Within DFT-PBEsol, the (010) surface of Sr2LuBiO6 in P21/c (5.9 Å film) is found to have a CBM depth below vacuum of 3.89 eV. Within HSEsol, a (100)-oriented Ge1 O8 Si1 Sn2 surface in Imm2, no. 44 (slab thickness = 9.7 Å) (remark: doubtful: it includes the strain energy of another functional's geometry) is found to have a γ_surf of 1.12 J/m². La3LuW6O24 in P1 was studied in hybrid DFT (HSE06) (remark: doubtful: it includes the strain energy of another functional's geometry), where its mixing energy relative to La2W3O12 and Lu2W3O12 in the C2/c structure equals 6.912 meV/atom. a (100)-oriented Hf4 Ir1 Ru3 surface in I4/mmm, no. 139 (slab thickness = 11.4 Å) was studied in r2SCAN+rVV10, where its DOS near EF (about ±0.2 eV) equals 0.483 states/eV per atom. A neutral vacant selenium site (site 1 of 5) in Ga5 In3 S3 Se5 in P3m1, no. 156 (64-atom supercell, elemental reference states) was studied in TM (remark: doubtful: it includes the strain energy of another functional's geometry), where its formation energy E_f equals 3.10 eV. Within DFT (r2SCAN), an indium-for-germanium substitution in wurtzstannite Cu2HgGeS4 (on 1 of 4 sublattice sites) is found to have an energy of substitution of -0.37 eV. Ca1 Y2 Zn2 in P4/mbm, no. 127 was studied in r2SCAN+rVV10 (remark: doubtful: it includes the strain energy of another functional's geometry), where its ΔEf equals -0.23 eV atom⁻¹. Within mBEEF, a (10-10)-oriented S1 Sc2 surface in P6_3/mmc, no. 194 (slab thickness = 14.8 Å) is found to have a DOS near EF (about ±0.2 eV) of 1.192 states/eV per atom. Within r2SCAN+D3(BJ), an oxygen-for-nitrogen substitution (site 2 of 2) in Hf2 N4 Ti3 in P-3m1, no. 164 (on 1 of 16 sublattice sites) is found to have an energy of substitution of -1.45 eV. A neutral vacant barium site (site 2 of 2) in Ba3 Bi1 O9 Rh2 in P-3m1, no. 164 (30-atom host supercell) was studied in r2SCAN+rVV10 (remark: doubtful: the moment doesn't fit the electron count, so bands are partly filled on this k-mesh), where its total spin magnetic moment of the cell equals 7.873 μ_B and its largest atomic spin magnetic moment equals 1.028 μ_B. Within SevenNet-l3i5 (machine-learned potential), Pt1 Te5 in P2/m, no. 10 (remark: without LO-TO splitting) is found to have a highest optical phonon frequency at Γ of 136 cm⁻¹. Al2BP2As in I-4m2 was studied in hybrid DFT (HSE06), where its CBM effective mass equals 0.34 m_e. Within MACE-MPA-0 (machine-learned potential), Ba1 Bi2 Li2 Sr1 Te6 in Pm, no. 6 is found to have a Hill shear modulus of 14.35 GPa, an E_Hill of 36.61 GPa, a largest normal-mode wavenumber at the simulation cell's Brillouin-zone center of 319.9 cm⁻¹, a mixing energy relative to BaLiBiTe3 and SrLiBiTe3 in the P21/m structure of 2.533 meV/atom, a VRH Poisson's ratio of 0.275 and a vL (polycrystal) of 2.853 km s⁻¹. A selenium-for-oxygen substitution (site 7 of 9) in delta-SrSiO3 (on 1 of 18 sublattice sites) was studied in SevenNet-l3i5+D3(BJ) (machine-learned potential), where its energy of substitution equals 4.87 eV. Within optB88-vdW, a (101) film of MgTi2Ir2 (about 11 Å thick (on the ordered crystal's own axes)) is found to have a DOS near EF (about ±0.2 eV) of 0.752 states/eV per atom. P substituting for Se (site 9 of 10) in TaTi2Sn2Se10 in P3m1 (1 in 30) was studied in r2SCAN+D3(BJ), where its energy of substitution equals 1.72 eV. Within DFT-PBEsol, a (110)-oriented Hf1 S3 Se1 Sn1 surface in Imm2, no. 44 (slab thickness = 5.2 Å) is found to have a γ_surf of 0.41 J/m². Cd4 Ge1 O16 Sn5 in P-1, no. 2 was studied in AM05, where its theoretical widest band gap in the vicinity of the Fermi level equals 1.084 eV and its theoretical E_gap (HOMO-LUMO) equals 1.084 eV. a (100)-oriented Ag4 Al5 surface in I4/mmm, no. 139 (slab thickness = 17.1 Å) was studied in MGGAC (remark: doubtful), where its DOS near EF (about ±0.2 eV) equals 0.347 states/eV per atom. B4 Fe1 Mn3 in Pm, no. 6 was studied in MACE-MPA-0 (machine-learned potential), where its cell volume per atom equals 7.9 Å³ per atom. Ba2YO3F in P4/nmm was studied in HSE12s, where its theoretical bandgap equals 5.19 eV. Within DFT (r2SCAN), the (001) surface of Sc2CrC2 in C2/m (16.5 Å film) is found to have a theoretical bandgap of 0.00 eV. Within r2SCAN+SOC, a (100)-oriented Mo1 Ta1 W5 surface in Fmm2, no. 42 (slab thickness = 7.9 Å) is found to have a DOS near EF (about ±0.2 eV) of 0.766 states/eV per atom. Within PET-OMAD-S (machine-learned potential), a neutral Mo vacancy (next to 2 Mo and 6 V) in V3Mo5 in Im-3m (32-atom cell, Mo-rich) is found to have a formation energy E_f of 3.33 eV. Within DFT-PBEsol, the (11-20) surface of ScPbIO6 in P312 (8.1 Å film) is found to have a valence band maximum below the vacuum level of 7.18 eV. Within BLYP, a (11-20)-oriented Co1 Ni1 Pt1 Si3 surface in R3m, no. 160 (slab thickness = 7.4 Å) is found to have a theoretical bandgap of 0.00 eV. a (100)-oriented Co3 Fe1 Sc4 surface in I4/mmm, no. 139 (slab thickness = 6.5 Å) was studied in HISS, where its DOS near EF (about ±0.2 eV) equals 0.352 states/eV per atom and its largest atomic spin magnetic moment equals 2.759 μ_B. Within DFT (r2SCAN), a (110)-oriented O1 Sc4 surface in Cmce, no. 64 (slab thickness = 11.2 Å) (remark: doubtful: it includes the strain energy of another functional's geometry) is found to have a γ_surf of 1.57 J/m². A gallium-for-platinum substitution in Pt1 S1 Se1 in P-3m1, no. 164 (on 1 of 8 sublattice sites) was studied in rev-vdW-DF2, where its DOS near EF (about ±0.4 eV) equals 0.220 states/eV per atom. Experimentally, WSe2 (P63/mmc) has a band gap of 1.22 eV (indirect). 2H-WSe2 in P6_3/mmc, no. 194 was studied in r2SCAN+rVV10, where its theoretical widest band gap in the vicinity of the Fermi level equals 1.120 eV and its theoretical E_gap (HOMO-LUMO) equals 1.120 eV. Within DFT-PBEsol, K2 Mo1 O8 Pb1 W1 in R3m, no. 160 is found to have a directionally averaged hole effective mass (harmonic mean) of 1.050 m_e and a mixing energy relative to K2PbMo2O8 and K2PbW2O8 in the R-3m structure of 0.149 meV/atom. The (100) surface of TiCoGeSi in Pmn21 (7.6 Å film) was studied in DFT (r2SCAN), where its electron work function equals 4.54 eV.